Calculated properties

Crystal	Symmetry	System	Theory	Remark	Result
ordered Sc₀.₅Al₀.₅N	Pmmn, no. 59	uniaxial [100] strain of -1.5%	HSE	-	computed smallest direct gap 1.934 eV
Ga₆As₅Sb	P3m1, no. 156	-	DFT-LDA	doubtful: it includes the strain energy of another functional's geometry	energy of formation -0.25 eV/atom
YCoAl2	Cmcm	+1.5% uniaxial strain along [100]	WC	-	density of states within about 0.2 eV of the Fermi level 0.789 states/eV per atom
CaTlSbBr2Cl4	C2	-	HSE	-	computed band gap 3.66 eV
Zr₂Hf₂As	P3̄m1, no. 164	-	SevenNet-l3i5 (machine-learned potential)	-	elastic constant C44 48.34 GPa; Poisson's ratio (Hill average) 0.372; longitudinal speed of sound in a polycrystal 4.062 km/s; transverse speed of sound in a polycrystal 1.833 km/s; elastic Debye temperature 216.7 K
In₃RuFe₂	P4/mmm, no. 123	-	PBEsol+DMFT	-	largest lasting moment of a d shell in the paramagnet 1.747 μB; largest instantaneous moment of a d shell 2.264 μB; mass enhancement of the quasiparticles 3.827
LaY2NO2	P-3m1	-	GGA-PBEsol	-	volume 14.7 Å³/atom
ZnPtHfMg	F4̄3m, no. 216	(001)-plane biaxial strain: +1.5%	HSE12s	-	computed band gap 0.00 eV
W₂BaS₆	C2/m, no. 12	-	PET-MAD-S 1.6 (machine-learned potential)	without LO-TO splitting	top optical phonon 434 cm-1
Cd4SnGeO8	C2/m	-	MACE-MPA-0 (machine-learned potential)	-	bulk modulus 121 GPa
ordered AlTe₀.₂₅Se₀.₅S₀.₂₅	Pm, no. 6	-	MACE-MPA-0+D3(BJ) (machine-learned potential)	-	shear modulus (Hill average) 14.23 GPa; Young's modulus (Hill average) 35.68 GPa; Poisson's ratio (Hill average) 0.254
AuSbO₂	P2₁/m, no. 11	-	OFR2	-	volume 15.8 Å³/atom
IrBaNaH₆	F4̄3m, no. 216	-	r²SCAN	without LO-TO splitting	top optical phonon 2040 cm-1
Hg2Pd3	C2/m	-	r²SCAN	without LO-TO splitting	top optical phonon 165 cm-1
PbHg4S5	Imm2	-	r2SCAN+rVV10	doubtful: it includes the strain energy of another functional's geometry	energy of formation -0.28 eV/atom
CdNa₂SiSe₂Te₂	C2, no. 5	-	GGA-PBEsol	-	volume 27.3 Å³/atom
Cd2SnGeBr8	P-1	-	r2SCAN+SOC	-	mean electron mass 0.52 m_e
In₃Ti	I4/mmm, no. 139	-	GGA-PBEsol	-	lowest optical phonon at the zone centre (negative if imaginary) 82.85 cm⁻¹
ScLu₃S₃O₄	Amm2, no. 38	-	MACE-MPA-0+D3(BJ) (machine-learned potential)	-	energy of formation -3.08 eV/atom
InCdBa₂	Fm3̄m, no. 225	-	PET-OMAD-S (machine-learned potential)	without LO-TO splitting	top optical phonon 89 cm-1
FeCoSn2Si2	C2	-	GGA-PBEsol	-	volume 14.8 Å³/atom
NiTaGe	Pnma, no. 62	-	r²SCAN	-	energy of formation -0.45 eV/atom
Nb6CN5	R32	-	GGA-PBEsol	-	elastic constant C33 811.1 GPa; elastic constant C44 210.9 GPa; Poisson's ratio (Hill average) 0.245; longitudinal speed of sound in a polycrystal 8.528 km/s; transverse speed of sound in a polycrystal 4.958 km/s; elastic Debye temperature 742.5 K
MgLi₂GeTe₄	I4̄, no. 82	+2% equibiaxial strain in (001), other strain components zero	GGA-PBEsol	-	static permittivity 9.5